Simulation summary

| compound | space group | functional | result |
|---|---|---|---|
| Fe2Co3 | C2/m | r2SCAN | ε″ (interband, 3 eV) 17; ε″ (interband, 5 eV) 5.1 |
| Bi<sub>2</sub>MnSr | No. 139 | r2SCAN+rVV10 | ε″ (interband, 3 eV) 11; ε″ (interband, 5 eV) 9.3 |
| ZnPdMg<sub>6</sub>Ba<sub>2</sub> | No. 225 | r2SCAN | ε″ (interband, 0.5 eV) 22; ε″ (interband, 0.75 eV) 22; ε″ (interband, 1 eV) 22; ε″ (interband, 1.25 eV) 23; ε″ (interband, 1.5 eV) 23; ε″ (interband, 2 eV) 19 |
| SrLaPt2 | Amm2 | r2SCAN | ε″ (interband, 0.5 eV) 28; ε″ (interband, 0.75 eV) 15; ε″ (interband, 1 eV) 9.3; ε″ (interband, 1.25 eV) 7.6; ε″ (interband, 1.5 eV) 10; ε″ (interband, 2 eV) 15 |
| Al<sub>2</sub>Ga<sub>2</sub>Sr | No. 129 | r2SCAN | ε″ (interband, 3 eV) 23; ε″ (interband, 5 eV) 4.5 |
| Tc<sub>3</sub>Nb<sub>2</sub>Ta | No. 123 | r2SCAN | ε″ (interband, 0.5 eV) 19; ε″ (interband, 0.75 eV) 15; ε″ (interband, 1 eV) 12; ε″ (interband, 1.25 eV) 14; ε″ (interband, 1.5 eV) 24; ε″ (interband, 2 eV) 51 |
| SnScH | No. 187 | r2SCAN | ε″ (interband, 3 eV) 19; ε″ (interband, 5 eV) 9.8 |
| BaCaCu2Ga2 | P-3m1 | r2SCAN | ε″ (interband, 3 eV) 4.4; ε″ (interband, 5 eV) 4.9 |
| CmIr<sub>3</sub>P | No. 107 | r2SCAN | ε″ (interband, 3 eV) 17; ε″ (interband, 5 eV) 8.4 |
| Sc4NiRh2Au | R-3m | r2SCAN | ε″ (interband, 3 eV) 8.9; ε″ (interband, 5 eV) 12 |
| TiNb3 | P4/mmm | r2SCAN | ε″ (interband, 3 eV) 18; ε″ (interband, 5 eV) 15 |
| BiAc<sub>2</sub>HO | No. 119 | r2SCAN | ε″ (interband, 0.5 eV) 1.5; ε″ (interband, 0.75 eV) 1.1; ε″ (interband, 1 eV) 1.1; ε″ (interband, 1.25 eV) 1.3; ε″ (interband, 1.5 eV) 1.8; ε″ (interband, 2 eV) 5.3 |
| CoMnCrGe | No. 216 | r2SCAN | ε″ (interband, 3 eV) 20; ε″ (interband, 5 eV) 9.7 |
| Ti2NiN | Cmcm | r2SCAN | ε″ (interband, 3 eV) 16; ε″ (interband, 5 eV) 7.3 |
| AgRu<sub>2</sub>La<sub>3</sub> | No. 123 | r2SCAN | ε″ (interband, 3 eV) 16; ε″ (interband, 5 eV) 7.2 |
| NiCu6Zn12 | R-3 | r2SCAN | ε″ (interband, 3 eV) 13; ε″ (interband, 5 eV) 5.6 |